When monoclinic Cu2NiRu [Cm] (under biaxial strain of +2% in the (100) plane, other dimensions fixed) is calculated with PET-OMat-S (machine-learned potential), the energy relative to the unstrained cell is 12.39 meV/atom and the mean in-plane stress, positive in tension is 7.578 GPa.